First-principles data

[r2SCAN+rVV10] β-calcium nitride: mean atomic volume = 17.9 Å³/atom
[r2SCAN, from the Fermi surface] Ta2FeAl3 [P63/mmc]: average plasma frequency ω_p = 2.60 eV